First-principles data

biaxially strained (+3.0%) clean Si(001)-(2×1), neutral In atom on Si's site, 2.51 nm² cell by r²SCAN+rVV10 (remark: this method missed its lab check; a bare dimer is flat rather than buckled in some state; a structure isn't fully relaxed; includes a rearrangement of the surface; on this stretched face a flat dimer may be lower; the reference has a trapped carrier, so it depends on that one's depth) -> segregation energy from the ninth atomic layer to the second atomic layer (negative if favourable) -0.91 eV, segregation energy from the ninth atomic layer to the third atomic layer (under a dimer row) (negative if favourable) -0.94 eV, segregation energy from the ninth atomic layer to the fourth atomic layer (under a dimer row) (negative if favourable) -1.57 eV
α-quartz silicon(IV) oxide in P3221, #154, V(Si)–P(Si) pair, net spin 1 μB at charge -2 and 0 μB at charge -3, in a metastable form at charge -3 by HSE06 hybrid DFT (remark: one charge is never the lowest (negative U); an unsure charge correction; one vibration describes it poorly; such barriers missed their lab check, and real ones can be far lower) -> classical capture barrier from the configuration-coordinate curves (electron capture at charge -2) 0.02 eV, Marcus capture barrier (electron capture at charge -2) 0.08 eV
zinc-blende gallium(III) antimonide, V(Sb)–V(Ga) pair, charge -2 by r2SCAN meta-GGA (remark: such values missed their lab check, which had only other elements; one k-point can split like atoms by about 0.3 eV) -> initial-state Ga 2p binding-energy shift from the perfect crystal (mean over 2 atoms 2.9 Å from the defect's centre) 0.04 eV, initial-state Sb 3d binding-energy shift from the perfect crystal (mean over 3 atoms 3.0 Å from the defect's centre) -0.92 eV, initial-state Ga 2p binding-energy shift from the perfect crystal (one atom 3.8 Å from the defect's centre) 0.38 eV, initial-state Sb 3d binding-energy shift from the perfect crystal (mean over 2 atoms 4.2 Å from the defect's centre) -0.33 eV, initial-state Ga 2p binding-energy shift from the perfect crystal (mean over 4 atoms 4.4 Å from the defect's centre) -0.55 eV, initial-state Ga 2p binding-energy shift from the perfect crystal (mean over 2 atoms 4.5 Å from the defect's centre) -0.45 eV
w-aluminium nitride, Sr(Al) defect, charge +2, spin 3/2, about Cs symmetry, nucleus: N with 3 Al at 1.90 to 1.94 Å and 1 Sr at 2.30 Å, with the most spin, mean of 3 alike by HSE06 hybrid DFT (remark: the ground state is unsure) -> principal ¹⁴N hyperfine value (smallest in size) -3.76 MHz, principal ¹⁴N hyperfine value (middle in size) -3.88 MHz, principal ¹⁴N hyperfine value (largest in size) 31.8 MHz, core-polarization part of the isotropic ¹⁴N hyperfine coupling -11.9 MHz
homogeneous gas-phase protolytic reaction between Ta(NH2)2F3 and NH3 producing Ta(NH2)3F2 and HF by transition-state theory with Eckart tunneling on ωB97M-V//ωB97X-D3(BJ) (remark: this method missed its lab check on rates) -> log10 of the rate constant in cm³ molecule⁻¹ s⁻¹ (100 °C, high-pressure limit) -22.9, log10 of the rate constant in cm³ molecule⁻¹ s⁻¹ (200 °C, high-pressure limit) -20.9, log10 of the rate constant in cm³ molecule⁻¹ s⁻¹ (300 °C, high-pressure limit) -19.6, log10 of the rate constant in cm³ molecule⁻¹ s⁻¹ (400 °C, high-pressure limit) -18.7
gas-phase insertion SiH(N(CH3)2)3 + SiCl2 → CH3N(CH3)Si(N(CH3)2)(SiHCl2)N(CH3)CH3 by PW6B95-D3(BJ)//ωB97X-D3(BJ) (remark: the same calculation in ωB97M-V missed its lab check on activation energies) -> activation enthalpy at 298 K (from separated reactants, singlet path) 18.6 kJ/mol
baddeleyite-type hafnium(IV) oxide, V(O)–S(O) pair, charge -2, on the O site with 3 Hf at 2.04 to 2.14 Å by r2SCAN meta-GGA -> Bader charge of Hf (one atom 1.8 Å from the defect's centre) 2.16 e, Bader charge of O (one atom 2.5 Å from the defect's centre) -1.31 e, Bader charge of Hf (one atom 2.5 Å from the defect's centre) 2.23 e, Bader charge of Hf (one atom 2.6 Å from the defect's centre, the lower in value of 2 sorts there) 2.23 e, Bader charge of Hf (one atom 2.6 Å from the defect's centre, the higher in value of 2 sorts there) 2.45 e, Bader charge of O (one atom 2.7 Å from the defect's centre) -1.33 e
slab model of the orthorhombic Pca21 Hf0.5Zr0.5O2 (111) surface (free-standing, 10 cation layers), polar axis c, Hf and Zr in alternate planes, bare by r²SCAN+rVV10 (remark: not checked against measurements) -> effective coordination number in cation layer 1 (counted from the polarization's positive face) 5.6, effective coordination number in cation layer 2 (counted from the polarization's positive face) 6.6, effective coordination number in cation layer 3 (counted from the polarization's positive face) 6.6, effective coordination number in cation layer 4 (counted from the polarization's positive face) 6.6, effective coordination number in cation layer 5 (counted from the polarization's positive face) 6.6, effective coordination number in cation layer 6 (counted from the polarization's positive face) 6.6
gaseous SiMe2(OMe), name: methoxodimethylsilicon by binary-encounter-Bethe (BEB) theory on G0W0 levels//ωB97X-D3(BJ) (remark: not checked against measurements) -> total electron-impact ionization cross section at 50 eV 14.0 Å², total electron-impact ionization cross section at 70 eV 14.7 Å², total electron-impact ionization cross section at 100 eV 14.2 Å², total electron-impact ionization cross section at 200 eV 11.2 Å², total electron-impact ionization cross section at 500 eV 6.52 Å², total electron-impact ionization cross section at 1000 eV 3.93 Å²
O diffusion along the coincidence interface of W(001) with TiN(001), matched at 8:9 surface cells, rotated by 45°, TiN strained by -0.2% and -0.2% by RPBE (remark: the same calculation in r2SCAN missed its lab check; an idealized interface) -> energy of the substitutional O above the most stable state of O there 0.41 eV, energy of the interstitial O above the most stable state of O there 0.00 eV
bare (111)-oriented platinum surface, Si atom (in C3H9Si; bonded to 3 C, and to Pt of the surface) of the adsorbed product of the step SiHMe3 → SiMe3* + H*, coverage 0.94 per nm² by PBEsol ΔSCF on r²SCAN+rVV10 geometries (remark: its lab check passed, but had no case like this; the program warned about the relaxation's electronic state; the product may have lower forms) -> core-level Si 2p3/2 binding energy (from the Fermi level, calibrated to one measured line) 99.05 eV
amorphous ternary oxide containing gallium and zinc in a mole ratio of 1 to 1, O atom (bonded to 1 Ga and 2 Zn; to 2 Ga and 1 Zn without the defect; 2.36 Å from the defect) at interstitial H (charge -1; as a hydroxyl; nearest metals Ga at 2.5 Å, Zn at 2.6 Å, Zn at 2.8 Å, Zn at 2.8 Å and Ga at 3.1 Å) by HSE06 on r²SCAN geometries (remark: such values missed their lab check; a learned potential made the glass; metals trap two of the electrons; includes a lasting rearrangement of the glass) -> quadrupole coupling C_Q of ¹⁷O 4.85 MHz